| Crystal | Symmetry | System | Theory | Remark | Result |
|---|---|---|---|---|---|
| RuPdAs | F-43m | neutral As interstitial, 48-atom cell | DFT-r2SCAN | - | average DOS within approximately ±0.4 eV of the Fermi level 0.383 states/eV per atom |
| RhTeBr | No. 12 | - | rVV10 | without LO-TO splitting | highest-frequency Γ mode without LO–TO splitting 221 1/cm |
| Ga5AlAsSb5 | P3m1 | neutral Ga vacancy (site 2 of 5), 36-atom cell | DFT-PBEsol | doubtful: the moment doesn't fit the electron count, so bands are partly filled on this k-mesh | total magnetic moment per cell 0.735 Bohr magnetons; largest local spin magnetic moment μ_spin 0.073 Bohr magnetons |
| NiRu2Y3 | No. 123 | - | DFT-PBEsol | - | bulk modulus 113 GPa |
| La2MgGeO6 | No. 148 | C_Ge center, site fraction 1/4 | DFT-HSE06 | doubtful: two programs disagree under PBEsol | substitution energy E_sub 4.4 eV |
| GaZr2N(11-20) surface | No. 160 | film thickness 8.1 Å | DFT (LDA) | - | WF 3.3 eV |
| ZrCa6Se8 | No. 225 | neutral Zr_Ca center, pure-element reservoirs, 30-atom supercell | DFT (LDA) | doubtful: it includes the strain energy of another functional's geometry | defect formation enthalpy ΔH_f 2.7 eV |
| InPd2Mg | No. 123 | - | DFT-PBEsol | - | atomic volume 16 Å^3/atom |